Simulation summary

| compound | symmetry | case | method | result | measured |
|---|---|---|---|---|---|
| alpha-HfF4 | - | - | r2SCAN0 | magnetic moment per atom 0.0 Bohr magnetons per atom | - |
| monoclinic palladium telluride Pd5Te2 | C2/m | (010)-oriented surface | r²SCAN | surface energy per unit area 0.6 J/m² | - |
| orthorhombic yttrium molybdenum boride YMoB4 | Pbam | - | r2SCAN+rVV10 with the gap of HSE06, with independent particles | 365 nm k value of the film 2.69; Re(ñ) of the film at 365 nm 2.99 | - |
| chalcopyrite ZnSnAs2 | - | - | Boltzmann equation in r2SCAN+rVV10 | off-diagonal fraction κ_OD/κ_L at 300 K (BTE, r2SCAN) 1.18 %; ratio of κ_L in the most conductive direction to that in the least conductive at 300 K (Boltzmann transport, r²SCAN) 1.05; lattice contribution to the thermal conductivity along the least conducting axis at 300 K, calculated by solving the BTE with the r²SCAN functional 17.77 W/(m·K); r2SCAN BTE mode-averaged phonon linewidth normalized by frequency at 300 K 1.13 %; directionally averaged lattice thermal conductivity κ_L at 300 K from the r2SCAN phonon BTE 18.08 W/(m·K) | thermal conductivity = 7.4 W/(m K) (298 K) |
| monoclinic NdCd4O(BO3)3 | Cm | (20-1)-oriented surface | r²SCAN | surface energy per unit area 0.7 J/m² | - |
| orthorhombic La2GeSi2 | Cmcm | - | r²SCAN | spectral width of the hyperbolic region 0.00 eV; metric chroma (C*) 9; CIELAB L* 77; color coordinate a* -3; CIE b* 8; minimum plasma frequency over polarization directions 2.14 eV | - |
| Ba3Fe2Ge4O14 | C2 | - | Boltzmann equation in the hybrid HSE06 | relative weight of the Wigner coherence term in κ_lat at 300 K (BTE with the HSE06 hybrid functional) 22.38 %; average phonon linewidth-to-frequency ratio at 300 K from the Boltzmann transport equation with HSE06 2.78 % | - |
| monoclinic CuPO4 | C2/c | - | r2SCAN+rVV10 | atomic volume 12 Å3/atom | - |
| wurtzite-derived MgGeN2 | - | - | r2SCAN's bands fitted to HSE06's (with spin-orbit coupling) | band-gap energy of the bands employed, from HSE06 with spin-orbit coupling (SOC) 4.14 eV | - |
| hexagonal manganese ruthenium arsenide MnRuAs | P-62m | - | r²SCAN | compression modulus 172 GPa | - |
| ferroelectric LiNbO3 | - | - | an optimally tuned hybrid (PBE-based) | tuned short-range exact-exchange admixture 23.1 %; spatial spread of the Wannier orbital on which the hybrid functional is tuned 1.10 Å² | - |
| trigonal ordered Mg0.2Zn0.8S | P3m1 | - | HSE06 | maximum directional lattice thermal conductivity κ_lat at T = 300 K (BTE with HSE06 force constants) 22.50 W/(m·K) | - |
| trigonal intermetallic Sc3PtZn2 | P-3m1 | - | the Boltzmann equation for a metal (r2SCAN, scaled by Ziman's formula, with PBEsol's spin-orbit correction) | ρ_ph(77 K) from Ziman's resistivity formula 9.99 μΩ cm | - |
| trigonal La2SbI2 | P-3m1 | - | rev-vdW-DF2 | density 5.58 g/cc; signed distance to the hull of all other phases (positive above) -26 meV per atom; Fermi-level density of states 0.40 per eV per atom | - |
| orthorhombic barium thallium oxide Ba7Tl3O2 | Cmmm | - | r2SCAN+rVV10 | atomic volume 33 Å3/atom | - |
| anticotunnite Na2S | - | - | vdW-DF-cx | magnetic moment per atom 0.0 Bohr magnetons per atom | - |
| tetragonal GeS2 | I-42d | - | a calculation of effective masses (r2SCAN on HSE06's structure, without spin-orbit coupling) | vertical energy spacing from the valence band edge to the next band below 0.34 eV | - |
| trigonal Ti2C | R-3m | - | r²SCAN | elastic shear modulus 68 GPa; Young's modulus of elasticity 176 GPa | - |
| MgCN2 | R-3m | - | r²SCAN | κ_ph,a (300 K, r2SCAN BTE) 23.76 W/(m·K); BTE-calculated b-direction phonon thermal conductivity κ_ph at 300 K in r2SCAN 23.76 W/(m·K); c-axis phonon thermal conductivity κ_ph at T = 300 K (Boltzmann transport equation, r²SCAN meta-GGA) 28.91 W/(m·K); Λ at κ_cum/κ_L = 0.5 (r2SCAN phonon BTE, 300 K) 23.3 nm; r2SCAN-BTE orientationally averaged lattice thermal conductivity at 300 K in the isotopically pure limit 26.41 W/(m·K); four-phonon (4ph) share of scattering among the phonons responsible for heat transport at 300 K from the Peierls–Boltzmann equation in r2SCAN 25.3 % | - |
| ottemannite Sn2S3 | Pnma | - | HSE06 with spin-orbit coupling where it matters | electron band mass 0.62 m_0 | - |
| Ni2Mn3O8 | C2/m | - | r2SCAN+U+rVV10 | calculated smallest direct band-gap energy E_g,dir 2.06 eV | - |
| TlFeBr3 | Pnma | - | r2SCAN+rVV10 | magnetic moment per atom 0.0 Bohr magnetons per atom | - |
| trigonal strontium magnesium nitride SrMg2N2 | P-3m1 | - | r2SCANh | ε(0) 15 | - |
| monoclinic K4GaAl2Si3O12Br | Cc | - | r²SCAN | elastic shear modulus 34 GPa; Young's modulus of elasticity 89 GPa | - |